| crystal | space group | theory | excess enthalpy over a mechanical mixture of P21/m TeOSe and P21/m TeOS [meV per atom] |
|---|---|---|---|
| monoclinic O4S3SeTe4 | Cm, No. 8 | HSE06+D3 | -0.353 |